Computed values

orthorhombic CdSn2ZnO4 (Imm2); AK13; electron effective mass 1.58 mₑ
tetragonal LiAgB2S4 (I-4), +3.38% shear strain between [110] and [001]; GGA-PBEsol; electron effective mass 0.45 mₑ
MgZnNa4Si2Se8 (Amm2), at 2 GPa; HSE; electron effective mass 0.23 mₑ
PbHgSe2 (Pmc21); r²SCAN; electron effective mass 0.47 mₑ
BeSnPAs (Cc); GGA-PBEsol; electron effective mass 0.31 mₑ
trigonal InSiO3 (P-31m), -3% uniaxial strain along [1-100], other dimensions held; HSE; electron effective mass 0.36 mₑ
trigonal Sr3Al3Ge2TaO14 (P321), on the lattice of Sr3Ga3Ge2TaO14; HSE; electron effective mass 0.45 mₑ
C3H6N8 (P-1); HSE06+D3(BJ); electron effective mass 3.78 mₑ
tetragonal tristrontium aluminate (Sr3Al2O6) (I4/mmm), +2.4% biaxial strain in the (100) plane; GGA-PBEsol; electron effective mass 0.52 mₑ
rhombohedral MgSc2HfO6 (R-3); HSE; electron effective mass 2.35 mₑ
KHgNO3Cl2 (P63/mmc); SG4 (remark: doubtful: it relaxed to a cell whose proportions differ from the given one's by over 8%); electron effective mass 1.06 mₑ
monoclinic FeSbTe (P21/c); revTPSS (remark: doubtful); electron effective mass 1.56 mₑ
tetragonal Ba2CdO3 (I4/mmm); r²SCAN; electron effective mass 0.41 mₑ
triclinic C26H8I2F14N2O4 (P-1); OFR2; electron effective mass 3.48 mₑ
monoclinic Mg2Y2MnS6 (C2/m), on the lattice of Mg2Sc2MnS6; r²SCAN; electron effective mass 0.44 mₑ
monoclinic PS3F (Pc), +2.4% biaxial strain in the (100) plane; rev-vdW-DF2; electron effective mass 1.28 mₑ
tetragonal Cs2Ca2PAs (P4mm); r²SCAN; electron effective mass 0.55 mₑ
monoclinic AuInGeSe2S2 (C2), +1.6% uniaxial strain along [100]; GGA-PBEsol; electron effective mass 0.10 mₑ
monoclinic Ag2CdSnSe2Te2 (C2); mBJ; electron effective mass 0.11 mₑ
tetragonal Ti2GeSiO8 (I-4), on the lattice of Zr2GeSiO8; MS2; electron effective mass 2.09 mₑ
tetragonal Na2ZnSnSe4 (I-42m); r²SCAN (remark: doubtful); electron effective mass 0.47 mₑ
tetragonal potassium niobate (KNbO3) (P4mm), -1% biaxial strain in the (110) plane; HSE; electron effective mass 0.42 mₑ
BeCd2SSe2 (Imm2); GGA-PBEsol; electron effective mass 0.13 mₑ
monoclinic C4H4Cl2HgN2O (P21/c), at 1.5 GPa; r2SCAN+D3(BJ); electron effective mass 1.81 mₑ
tetragonal Na2Mg2AsP (P-4m2); r²SCAN; electron effective mass 0.16 mₑ
tetragonal yttrium titanium tantalate (YTiTaO6) (P42nm); r²SCAN; electron effective mass 2.17 mₑ
monoclinic KCN5O2 (Cc), -1.5% biaxial strain in the (001) plane; GGA-PBEsol (remark: doubtful); electron effective mass 5.47 mₑ
BaRuO4 (I41/amd); OFR2 (remark: doubtful); electron effective mass 7.08 mₑ
monoclinic Cu4Zn2SiGeS8 (C2), +2% uniaxial strain along [010]; r²SCAN; electron effective mass 0.25 mₑ
monoclinic C2H6Se6 (P21/c), -1.5% uniaxial strain along [010]; r2SCAN+D3(BJ); electron effective mass 1.40 mₑ
monoclinic calcium orthovanadate (Ca3V2O8) (C2/m), -2.25% uniaxial strain along [010], other dimensions held; HLE16 (remark: doubtful); electron effective mass 3.19 mₑ
triclinic C12H10P2Te2 (P1), at 2 GPa; rVV10; electron effective mass 2.05 mₑ